Calculated properties

DFT-r2SCAN run on Ni5PrSn in P63/mmc finished: nearest-neighbour Ni–Ni distance = 2.45 angstrom, nearest-neighbour Ni–Sn distance = 2.59 angstrom, nearest-neighbour Pr–Ni distance = 2.83 angstrom
DFT-r2SCAN run on FeNi2PtN in P4/mmm finished: plasma frequency ωp = 3.92 eV, rms Fermi velocity ⟨v_F²⟩^(1/2) = 3.57 ×10⁵ m/s, bulk resistivity × electron mean free path = 12.6 ×10⁻¹⁶ Ω m², ħω_p,min = 3.53 eV, maximum plasma frequency = 4.10 eV, ρ0λ along the best axis = 11.9 ×10⁻¹⁶ Ω m²
r2SCAN+U run on MgO4Ti2 in I41/a finished: electron effective mass m* = 1.30 m₀
DFT-r2SCAN run on Ni7Pt3 in C2/m finished: plasma frequency ωp = 5.65 eV, rms Fermi velocity ⟨v_F²⟩^(1/2) = 3.66 ×10⁵ m/s, bulk resistivity × electron mean free path = 7.45 ×10⁻¹⁶ Ω m², ħω_p,min = 5.43 eV, maximum plasma frequency = 6.05 eV, ρ0λ along the best axis = 6.43 ×10⁻¹⁶ Ω m²
r2SCAN+U run on spinel CdFe2O4 in Fd-3m finished: electron effective mass m* = 18.00 m₀
DFT-r2SCAN run on CoIrMgNb in F-43m finished: density of states at the Fermi level with spin-orbit coupling = 0.40 per eV per atom, atomization energy per atom with SOC = 5.16 eV atom⁻¹
r2SCAN+rVV10 run on ordered Ba0.75Ca0.25Se in P4/mmm finished: ratio of bulk to shear moduli (K/G) = 1.70, longitudinal sound velocity = 4.01 km/s, shear wave velocity = 2.30 km/s, mean sound velocity vm = 2.56 km/s, ΘD = 236 K, minimal lattice thermal conductivity (k_min) = 0.46 W m⁻¹ K⁻¹
DFT-r2SCAN run on type-II clathrate NaSi17 finished: real part of the dielectric constant at a wavelength of 633 nm = 12, Im(ε) at 633 nm = 0.77
DFT-HSE06 run on BaRhSbO6 in P312 finished: calculated electronic band gap = 1.7 eV
DFT-r2SCAN run on Ba2Li3N4Nb in C2/c finished: Ba 5p orbital occupancy per atom = 5.9, occupied Ba 5p band center relative to the valence band maximum = -12.06 eV, Nb 4d orbital occupancy per atom = 3.4, occupied Nb 4d band center relative to the valence band maximum = -2.36 eV, N 2p orbital occupancy per atom = 4.5, occupied N 2p band center relative to the valence band maximum = -1.33 eV
r2SCAN+rVV10 run on (C12H14N2)Cl2 in P-1 finished: energy offset between the first and second valence bands = 0.06 eV
DFT-r2SCAN run on MgMn4P2 in Cmmm finished: R at λ = 450 nm = 43 %, R at λ = 550 nm = 46 %, R at λ = 633 nm = 50 %, R at λ = 650 nm = 49 %
r2SCAN+U run on Rb2BaPu3O12 in P-1 finished: formation enthalpy = -2.5 eV atom⁻¹
r2SCAN+rVV10 run on C14H16AuS6 in P-1 finished: CIELAB lightness L* = 43, CIE 1976 a* coordinate = 0.00, b* = -7, metric chroma C*ab = 7
DFT-r2SCAN run on Ag5CaIn in I-4m2 finished: electronic density of states at the Fermi level N(EF) = 0.41 per eV per atom
r2SCAN+rVV10 run on C10H10Br2N2O3 in P-1 finished: mh* (3° from a) = 1.6 m₀, hole effective mass at 19° from [01−1] = 3.9 m₀
DFT-r2SCAN run on Au4Ga3GeLa2 in P-4m2 finished: interband imaginary permittivity ε″ at 0.5 eV = 69, interband imaginary permittivity ε″ at 0.75 eV = 36, interband imaginary permittivity ε″ at 1 eV = 27, interband imaginary permittivity ε″ at 1.25 eV = 20, interband imaginary permittivity ε″ at 1.5 eV = 19, interband imaginary permittivity ε″ at 2 eV = 18
DFT-r2SCAN run on SrN in C2/m finished: mean Bader atomic volume of strontium = 22.1 Å³, mean Bader atomic volume of nitrogen = 20.6 Å³
r2SCAN+U run on GaO6Sr2W in P21/c finished: Js = 0.096 T
DFT-r2SCAN run on Cu4LaPt in P-6m2 (remark: metallic, and in good metals electrons carry most of the heat) finished: Wiedemann–Franz estimate of κe at T = 300 K = 37 W m⁻¹ K⁻¹, ratio of bulk to shear moduli (K/G) = 3.13, longitudinal sound velocity = 4.22 km/s, shear wave velocity = 2.00 km/s, mean sound velocity vm = 2.25 km/s, ΘD = 264 K, minimal lattice thermal conductivity (k_min) = 0.71 W m⁻¹ K⁻¹
DFT-r2SCAN run on CaO8P2Th in P-1 finished: mean atomic volume = 12 A^3/atom
DFT-r2SCAN run on Mg5Pt6Y in P2/m finished: density of states at the Fermi level with spin-orbit coupling = 0.25 per eV per atom, atomization energy per atom with SOC = 4.53 eV atom⁻¹
DFT-HSE06 run on Ba4InO8Re in Cmmm finished: calculated electronic band gap = 1.4 eV
r2SCAN+U shifted to the HSE06 gap run on AgCoF6Zn in Cc finished: refractive index n (λ → ∞) = 1.85, high-frequency dielectric constant ε∞ = 3.44, optical constant n at 589 nm = 1.47, long-wavelength Δn = 0.115, Δn(589 nm) = 0.739, optical absorption edge at 1 μm⁻¹ (direct transitions only) = 1.87 eV